Simulation summary

[r2SCAN, of the electrons alone, at long wavelengths] AlVO4 (aluminum vanadate) [#12]: birefringence δ = 0.305, index of refraction (n) = 2.179
[r2SCAN, from the optical spectrum] PdAuAl4 [#123]: ħω_p (Drude) = 7.96 eV
[r2SCAN] NaBaP [#189]: maximum thickness-extensional electromechanical coupling k_t² = 0.0 %, maximum longitudinal piezoelectric strain coefficient = 0.8 pC/N, e33,max = 0.03 C m⁻², maximum e31,f = 0.04 C m⁻², maximum piezoelectric voltage constant g33 = 5.0 mV m/N, maximum energy harvesting figure of merit e31,f²/ε = 0.0 GPa
[r2SCAN] AgPbMgF7 [#62]: calculated smallest direct band-gap energy Eg,dir = 1.07 eV
[r2SCAN+rVV10] BaSr2PbSe4 [#47]: V/N = 31.5 Å³/atom
[r2SCAN] La5LuIn2 [#47]: volumetric mass density = 7.22 g/cm³, energy of cohesion = 3.96 eV per atom, electronic DOS g(EF) = 1.03 per eV per atom
[r2SCAN] PbBr2O4 [Fddd]: E_form = -0.16 eV per atom
[r2SCAN+D4] ordered GeTe0.8Se0.2 [#160]: calculated electronic band gap = 0.56 eV
[r2SCAN] LiIn2SbO6 [Pmn21]: mh* along the heaviest direction = 6.24 m_0, energy separation between the highest and second-highest valence bands at the VBM k-point = 0.09 eV, smallest vertical gap to the next band up among states near the conduction band edge = 2.69 eV, minimum VB1–VB2 splitting over states near the VBM = 0.00 eV, energy of the lowest opposite-spin conduction state above the conduction band minimum = 0.00 eV, depth of the highest opposite-spin valence state below the valence band maximum = 0.00 eV
[r2SCAN] Hg2SnSe4 [I-42m]: high-frequency dielectric constant = 8.54, lowest optic-mode frequency ω_opt,min = 33 cm^-1, top of the phonon spectrum at Γ with the LO–TO correction applied = 239 cm^-1, refractive index for light polarised along the slowest principal axis = 2.93, average transverse effective charge of tin = 3.09 e
[PBE] SrPdN [#131]: calculated electronic band gap = 0.00 eV
[r2SCAN+rVV10, from the optical spectrum] BaPtBi [#194]: ħω_p (Drude) = 3.85 eV
[HSE06] Al6B19O30N5 [R3m]: calculated smallest direct band-gap energy Eg,dir = 8.75 eV
[r2SCAN+rVV10] AcGeBi [#63]: net spin moment = 0.00 μ_B/atom
[r2SCAN] ThRhP [#109]: E_form = -1.44 eV per atom
[r2SCAN] Y2Ge2O7 (yttrium pyrogermanate) [#36], no spin: calculated smallest direct band-gap energy Eg,dir = 3.57 eV